Pd2LiBi (Pm-3m) by DFT (r2SCAN) (remark: doubtful: it includes the strain energy of another functional's geometry) → total-energy difference E − E(ordered Fm-3m) 101.7 meV/atom
BaCaTi2O6 (P4/mmm, tetragonal), P4/mmm order with 33% unlike pairs by LAK (remark: doubtful: it includes the strain energy of another functional's geometry) → total-energy difference E − E(ordered Fm-3m) -22.26 meV/atom
Cs2LiLaCl6 (P4/mmm, tetragonal), P4/mmm order with 33% unlike pairs by CHGNet 0.3.0 (machine-learned potential) → total-energy difference E − E(ordered Fm-3m) 65.06 meV/atom
Cs2AgYF6 (P4/mmm, tetragonal), P4/mmm order with 33% unlike pairs by hybrid DFT (HSE06) (remark: doubtful: it includes the strain energy of another functional's geometry) → total-energy difference E − E(ordered Fm-3m) 52.63 meV/atom
Pb2TiSnO6 (P4/mmm, tetragonal), P4/mmm order with 33% unlike pairs by hybrid DFT (HSE06) (remark: doubtful: it includes the strain energy of another functional's geometry) → total-energy difference E − E(ordered Fm-3m) 10.74 meV/atom
Ba2ScSbO6 (P4/mmm, tetragonal), P4/mmm order with 33% unlike pairs by r²SCAN0 (remark: doubtful: it includes the strain energy of another functional's geometry) → total-energy difference E − E(ordered Fm-3m) 94.45 meV/atom
BaSrZr2O6 (P4/mmm, tetragonal), P4/mmm order with 67% unlike pairs by WC (remark: doubtful: it includes the strain energy of another functional's geometry) → total-energy difference E − E(ordered Fm-3m) -1.521 meV/atom
ScPb2SbO6 (P4/mmm, tetragonal), P4/mmm order with 67% unlike pairs by DFT (PBE) (remark: doubtful: it includes the strain energy of another functional's geometry) → total-energy difference E − E(ordered Fm-3m) 38.99 meV/atom
Sr6SnPbO2 (P4/mmm, tetragonal), P4/mmm order with 33% unlike pairs by PBE0 (remark: doubtful: it includes the strain energy of another functional's geometry) → total-energy difference E − E(ordered Fm-3m) -0.673 meV/atom
Ba2ZrSnO6 (P4/mmm, tetragonal), P4/mmm order with 67% unlike pairs by HSE03 (remark: doubtful: it includes the strain energy of another functional's geometry) → total-energy difference E − E(ordered Fm-3m) 7.988 meV/atom
Cs2AuAsI6 (P4/mmm), P4/mmm order with 67% unlike pairs by PET-MAD-S 1.6 (machine-learned potential) → total-energy difference E − E(ordered Fm-3m) 3.281 meV/atom
TaMo3 (Pmma, orthorhombic) by r²SCAN+D3(BJ)-ATM+SOC (remark: doubtful: it includes the strain energy of another functional's geometry) → total-energy difference E − E(ordered Fm-3m) 18.34 meV/atom